- NaHgO in I4/mmm, no. 139: r2SCAN+rVV10 D_calc 7.62 g cm⁻³, E_hull (compound itself excluded from the hull) 46 meV/atom, cohesion energy 2.56 eV per atom
- Sn3S13 in Cm, no. 8: r2SCAN+rVV10 D_calc 3.28 g cm⁻³, E_hull (compound itself excluded from the hull) 32 meV/atom, cohesion energy 3.41 eV per atom
- HfTiF6 in Fm-3m: r2SCAN D_calc 4.09 g cm⁻³, E_hull (compound itself excluded from the hull) 55 meV/atom, cohesion energy 5.76 eV per atom
- RbV2HSe2 in P4/mmm: r2SCAN+rVV10 D_calc 4.88 g cm⁻³, E_hull (compound itself excluded from the hull) -89 meV/atom, cohesion energy 4.08 eV per atom
- BaMn2GeAs in P4/mmm: r2SCAN D_calc 5.77 g cm⁻³, E_hull (compound itself excluded from the hull) 27 meV/atom, cohesion energy 3.76 eV per atom, total density of states (TDOS) at EF 0.09 per eV per atom
- NaTi6Cl16 in P-3m1, no. 164: r2SCAN+rVV10 D_calc 2.85 g cm⁻³, E_hull (compound itself excluded from the hull) -6 meV/atom, cohesion energy 4.22 eV per atom, total density of states (TDOS) at EF 0.30 per eV per atom
- LiMgRh2B in P4/mbm, no. 127: PBE D_calc 6.37 g cm⁻³, E_hull (compound itself excluded from the hull) 57 meV/atom, cohesion energy 4.59 eV per atom, total density of states (TDOS) at EF 0.27 per eV per atom
- ThCuAsO in P4/nmm, no. 129: r2SCAN+rVV10 D_calc 9.77 g cm⁻³, E_hull (compound itself excluded from the hull) -69 meV/atom, cohesion energy 6.24 eV per atom, total density of states (TDOS) at EF 0.03 per eV per atom